Calculated properties

formula  symmetry  case  method  change in cell volume [%]
trigonal ScCu2GaO4 (scandium copper gallium oxide)  P-3m1  under an applied pressure of 12 GPa  PBEsol  -6.930
tetragonal La2ScAlO6 (lanthanum scandium aluminum oxide)  P4/mmm  under an applied pressure of 8 GPa  r²SCAN  -3.847
rhombohedral Mg2Zn3O5 (magnesium zinc oxide)  R3m  under an applied pressure of 4.5 GPa  PBEsol  -3.062
rhombohedral K2Br3 (potassium bromide)  R-3c  under an applied pressure of 6 GPa  PBEsol  -24.72
trigonal Pt-Al compound Pt2Al3  P-3m1  under an applied pressure of 8 GPa  r²SCAN  -4.178
ThBi2  P4/nmm  at 1 GPa  r²SCAN  -1.444
Cu2NI  I-4m2  at 4 GPa  LDA  -3.982
trigonal ScGa3Al2N6 (scandium gallium aluminum nitride)  P3m1  under an applied pressure of 8 GPa  PBE  -4.205
tetragonal Pb2HfSnO6 (lead hafnium tin oxide)  I4mm  under an applied pressure of 2 GPa  PBEsol  -1.270
Ga2AlBN4  P3m1  at 2 GPa  PBEsol  -0.909
trigonal Pb2SnSe3 (lead tin selenide)  P-3m1  under an applied pressure of 4 GPa  PBE  -7.023
hexagonal BaSnGe3O9  P-6c2  under an applied pressure of 8 GPa  PBEsol  -6.688
α-cristobalite silica  P41212  under an applied pressure of 12 GPa  PBEsol  -30.38
MgZnO2  P3m1  at 2.5 GPa  PBE  -1.946
t-hafnium oxide  -  under an applied pressure of 9 GPa  LDA  -3.595
ScTaO4  P-4m2  at 3 GPa  PBEsol  -1.490